formula  symmetry  system  method  first inflection point of the F K-edge with a full core hole [eV]  energy of the first absorption maximum at the fluorine K edge in the full-core-hole (FCH) approximation [eV]  F K-edge XANES first-peak cross section (full core hole) [Mb]  photon energy of the most intense F 1s NEXAFS resonance with a full core hole [eV]
hexagonal NF$_3$  P6$_3$mc, No. 186  element: F, hole: whole  r2SCAN, with a whole hole  687.2  687.6  2.585  687.6